First-principles data

Formula  Symmetry  Functional  Band gap calculated with HISS [eV]  Theoretical E_g^dir − E_g (HISS) [eV]
ZnCu2SiSeS3  Cm  HISS  2.81  0.00